Computed values

Task: estimate the r²SCAN result for CrScSr2AsO3 (P4/nmm).
Answer: volume 17 Å³ per atom

Task: estimate the HSE06 + SOC result for electrons in Ba2GeP2 (P21/c).
Answer: highest power factor over relaxation time (300 K) 10 ×10¹⁰ W/(m K² s), highest power factor over relaxation time (600 K) 22 ×10¹⁰ W/(m K² s) and highest power factor over relaxation time (900 K) 31 ×10¹⁰ W/(m K² s)

Q: What does HSE06 give for CuCd2GaTe4 (I-42m)?
A: The electronic permittivity is 8.23, the refractive index is 2.87, the birefringence is 0.001, the reflectance below the gap is 0.233 and the electronic polarisability is 41.3 Å³ per formula unit.

Task: estimate the HSE06 + SOC result for p-type transport in ZrMgN2 (I41/amd).
Answer: highest power factor over relaxation time (with a coefficient of at least 100 microvolt per K, 300 K) 9.9 ×10¹⁰ W/(m K² s) and highest power factor over relaxation time (with a coefficient of at least 100 microvolt per K, 600 K) 33 ×10¹⁰ W/(m K² s)

Q: What does r²SCAN give for ordered Zr0.25Ti0.75N (Pm-3m)?
A: The rms displacement along one axis at 0 K (Zr) is 0.030 Å, the rms displacement along one axis at 0 K (Ti) is 0.042 Å and the rms displacement along one axis at 0 K (N) is 0.051 Å.

Task: estimate the r2SCAN+rVV10 result for P2S3 (Pmn21) (at 600 kelvin).
Answer: frequency below which heat is carried in 100 nm grains (50%) 82 cm-1 and frequency below which heat is carried in 100 nm grains (90%) 211 cm-1

Q: What does r2SCAN + SOC give for ordered Hg0.5Cd0.5Se0.5S0.5 (R3m) (remark: The undoped crystal's own electrons and holes change the coefficient by 10 μV/K or more up to 10¹⁸ per cm³ at 300 K, up to 10¹⁹ at 600 K and up to 10²⁰ at 900 K, and the second set's often at heavier doping and lower temperature too. Those values, of which some even have their sign reversed, hang on the gap, and on giving electrons and holes the same relaxation time. r2SCAN usually makes a gap too narrow. HSE06 gives these bands a gap of 0.58 eV)?
A: The undoped conductivity over relaxation time (a, 300 K) is 0.079 ×10¹⁸ per Ω m s, the undoped conductivity over relaxation time (a, 600 K) is 0.69 ×10¹⁸ per Ω m s, the undoped conductivity over relaxation time (a, 900 K) is 1.7 ×10¹⁸ per Ω m s, the undoped conductivity over relaxation time (c, 300 K) is 0.041 ×10¹⁸ per Ω m s, the undoped conductivity over relaxation time (c, 600 K) is 0.41 ×10¹⁸ per Ω m s and the undoped conductivity over relaxation time (c, 900 K) is 1.1 ×10¹⁸ per Ω m s.

Q: What does r²SCAN give for K2GeF6 (P-3m1)?
A: The mean on site force constant (K) is 37 N/m, the mean on site force constant (Ge) is 614 N/m and the mean on site force constant (F) is 147 N/m.

Q: What does r2SCAN+rVV10 give for ZnIn2TeSe3 (P1) (at 600 K)?
A: The cubic forces at classical thermal displacements percent of harmonic is 28, the four phonon percent of heat carrying phonons scattering is 18 and the tunnelling percent of conductivity is 4.

Q: What does r²SCAN give for MgLaSi2 (I41/amd)?
A: The resistivity rise at 300 K is 0.38 % per K, the resistivity at 77 K is 3.6 μΩ cm, the resistivity of 8nm wire along best of three axes at 300 K is 45 μΩ cm, the current weighted mean free path at 300 K is 12 nm, the Drude lifetime at 300 K is 18 fs and the electronic thermal conductivity by Wiedemann Franz at 300 K is 26 W/(m K).

Task: estimate the HSE06 + SOC result for conduction-band electrons in GeAs2O7 (P-1).
Answer: Seebeck coefficient at 900 K (doping 1e+18 per cm³) -531 μV/K, Seebeck coefficient at 900 K (doping 1e+19 per cm³) -334 μV/K and Seebeck coefficient at 900 K (doping 1e+20 per cm³) -153 μV/K

Task: estimate the r2SCAN+rVV10 result for Ga2CuAsTe2 (I-4m2).
Answer: mean on site force constant (Cu) 83 N/m, mean on site force constant (Ga) 133 N/m, mean on site force constant (As) 164 N/m and mean on site force constant (Te) 144 N/m

Q: What does r2SCAN+U give for SrMnB2O6 (R-3) (at 600 kelvin)?
A: The cubic forces at classical thermal displacements percent of harmonic is 19, the four phonon percent of heat carrying phonons scattering is 12 and the tunnelling percent of conductivity is 10.

Q: What does r2SCAN+U give for VNb2Ba3O9 (P-3m1)?
A: The rms displacement at 298 K (O, c) is 0.079 Å and the rms displacement at 298 K (O, perpendicular to c) is 0.079 Å.

Q: What does r2SCAN+U and HSE06 give for CoMgSr3O6 (C2/c)?
A: The strongest infrared line is 372 cm-1, the strongest infrared line's intensity is 1193 km/mol, the total infrared intensity is 6825 km/mol and the highest polar longitudinal frequency is 639 cm-1.

Task: estimate the r²SCAN result for Hf2Si (I4/mcm).
Answer: vibrational free energy (50 K) 35 meV/atom, vibrational free energy (100 K) 32 meV/atom, vibrational free energy (200 K) 15 meV/atom, vibrational free energy (298 K) -13 meV/atom, vibrational free energy (600 K) -139 meV/atom and vibrational free energy (1000 K) -366 meV/atom